Simulation summary

With PBEsol, we obtain for the band of the skeletal bend at CH bonded to two C and Mg (the lower in wavenumber of 2 such; 2 modes per cell) at the reacting site after the step O-SiMe3* + MgCp2 → O-Mg(C5H5)* + Si(C5H5)Me3 (earlier: SiMe3(NMe2) binds at O-H and loses NMe2 as HNMe2) on hydroxylated α-cristobalite SiO2(101) (single silanols, 4.9 OH/nm²) (cell area 1.6 nm²) (remark: not checked against measurements; the product may have lower forms; rough, from few k-points) a sum of the two in-plane components of the infrared intensity per cell of 0.3 km/mol.